Crystal & Symmetry & Case & Theory & Remark & Result \\
\hline
KScSe2 & - & (11-20) film, about 14 Å thick (on the ordered crystal's own axes), with Ag for the outermost K & r2SCAN & - & IP 5.61 eV \\
ordered Ba1.5Ca0.5LaNbO6 & Pm, monoclinic & - & PBEsol & - & volume 15.4 Å^3/atom \\
φ-AgIn2 & - & tantalum on the silver site (Ta_Ag), 1 in every 8 substituted & N12 & - & substitutional energy 1.46 eV \\
MoPt9Cu2 & P4/mmm, tetragonal & neutral platinum on the copper site (Pt_Cu), 48-site supercell, all Δμ = 0 relative to the elemental phases & r2SCAN+D3(BJ)-ATM & - & formation energy E_f 0.61 eV \\
HfPt4S2Se8 & Cm & sheet, 1 layer & HSEsol & - & theoretical direct gap Eg,dir 1.576 eV \\
ordered Ga0.375Al0.625As0.75Sb0.25 & R3m, rhombohedral & germanium on the arsenic site (Ge_As) (site 4 of 6), Ge doping level: 5.56% & HSE06 & - & theoretical largest energy gap near the Fermi level 0.868 eV; theoretical occupied-unoccupied gap 0.000 eV \\
W6Mo & Fmmm & - & HSE06 & doubtful: it includes the strain energy of another functional's geometry & E_f 0.00 eV atom⁻¹ \\
Sc4Ru3Si & P4/mmm, tetragonal & (110) surface, 11.4 Å slab & HSE06 & - & workfunction 4.06 eV \\
Sc8Te7Se5 & P1 & - & WC & doubtful: it includes the strain energy of another functional's geometry & enthalpy of mixing ΔH_mix from the Fddd end members Sc2Te3 and Sc2Se3 21.28 meV per atom \\
V5Mo7 & C2/m, monoclinic & - & PBEsol & - & density of states within about 0.4 eV of the Fermi energy 0.682 states/eV per atom; G_Hill 95.84 GPa; E_VRH 254.7 GPa; Poisson's ratio (Voigt–Reuss–Hill average) 0.329; longitudinal wave velocity of the polycrystalline aggregate 6.469 km s⁻¹; vt (polycrystal) 3.266 km s⁻¹ \\
Mn3Co5Ni2 & P4/mmm, tetragonal & - & HSE06 & not the ground state & total magnetic moment per atom 2.15 Bohr magnetons per atom \\
Co2Pt5Ni5 & C2/m, monoclinic & neutral missing cobalt atom (V_Co), 36-atom supercell & PBEsol & - & density of states within about 0.4 eV of the Fermi energy 1.358 states/eV per atom; spin polarization P close to the Fermi level -37.54 %; cell spin magnetic moment 23.71 μB; highest spin moment of any atom 1.964 μB \\
TiNbV4 & F-43m, cubic & - & r2SCAN & - & density of states within about 0.4 eV of the Fermi energy 1.660 states/eV per atom \\
ordered PdGeSe0.5S0.5 & P21, monoclinic & - & r2SCAN & - & volume 18.0 Å^3/atom \\
ZrCuGeAs & P4/nmm, tetragonal & (100) surface, 3.7 Å slab & HSE06 & - & theoretical bandgap 0.00 eV \\
Sc3InN4 & Pmmn & (010) surface, 11.3 Å film & HSE06 & - & electron affinity χ 2.55 eV \\